compound	space group	functional	result
C₁₃H₁₀BrClN₂PdS	P1̄, triclinic	r²SCAN+rVV10	n-type DOS effective mass 11 m₀; effective density of states at the conduction band edge at 300 K 8.7e+20 cm⁻³; spacing of the two lowest CBs 0.11 eV; effective mass of holes 5.9 m₀; valence band DOS mass 7.0 m₀; effective density of states at the valence band edge at 300 K 4.7e+20 cm⁻³
C₁₀H₁₀Br₆N₂O₂U	P1̄, triclinic	r²SCAN+rVV10	energy separation between the two highest valence bands 0.01 eV